Calculated properties

RhNb₃Te₆ (space group P6₃22) by DFT (r2SCAN) -> colour CIELAB (L*) 70, colour CIELAB (a*) 2, colour CIELAB (b*) -4, colour CIELAB (C*) 5
Pd₃Au₃InAl₂ (space group P6̄2m) by DFT (r2SCAN) -> colour CIELAB (L*) 82, colour CIELAB (a*) 1, colour CIELAB (b*) 8, colour CIELAB (C*) 8
SrMg3Ir (space group P4/nmm) by DFT (r2SCAN) -> colour CIELAB (L*) 72, colour CIELAB (a*) -1, colour CIELAB (b*) -3, colour CIELAB (C*) 3
Ba3LaSb2O9 (space group P-3m1) by DFT (r2SCAN) -> colour CIELAB (L*) 40, colour CIELAB (a*) 4, colour CIELAB (b*) 0.00, colour CIELAB (C*) 4
Ti2NbRu (space group P4/mmm) by DFT (r2SCAN) -> colour CIELAB (L*) 80, colour CIELAB (a*) -1, colour CIELAB (b*) -3, colour CIELAB (C*) 3
La₂Ni₂Ag₃ (space group C2/m) by DFT (r2SCAN) -> colour CIELAB (L*) 80, colour CIELAB (a*) 0.00, colour CIELAB (b*) 0.00, colour CIELAB (C*) 0.00
SrMg₄Zn (space group Pmma) by DFT (r2SCAN) -> colour CIELAB (L*) 90, colour CIELAB (a*) 0.00, colour CIELAB (b*) -1, colour CIELAB (C*) 1
La₂NiGa (space group P2₁/m) by DFT (r2SCAN) -> colour CIELAB (L*) 79, colour CIELAB (a*) -2, colour CIELAB (b*) 1, colour CIELAB (C*) 2
WPd₃Pt₄ (space group I4/mmm) by DFT (r2SCAN) -> colour CIELAB (L*) 84, colour CIELAB (a*) 4, colour CIELAB (b*) 1, colour CIELAB (C*) 4
Ta₂Rh₂Au (space group P4/mbm) by DFT (r2SCAN) -> colour CIELAB (L*) 75, colour CIELAB (a*) 0.00, colour CIELAB (b*) -1, colour CIELAB (C*) 1
YCoP (space group P63/mmc) by DFT (r2SCAN) -> colour CIELAB (L*) 79, colour CIELAB (a*) -2, colour CIELAB (b*) 21, colour CIELAB (C*) 21
SrPdBi2 (space group P4/nmm) by r²SCAN+rVV10 -> colour CIELAB (L*) 81, colour CIELAB (a*) -2, colour CIELAB (b*) 32, colour CIELAB (C*) 32